- low-density amorphous InGaZnO₄ (5.53 g/cm³), O atom (bonded to 1 In, 1 Ga and 1 Zn; 3.50 Å from the defect) at interstitial H (charge +1; as a hydroxyl; nearest metals Ga at 2.3 Å, In at 2.8 Å, In at 2.9 Å, In at 3.2 Å and In at 3.3 Å): HSE06 on r2SCAN geometries (remark: such values missed their lab check; a learned potential made the glass) quadrupole coupling C_Q of ¹⁷O 5.96 MHz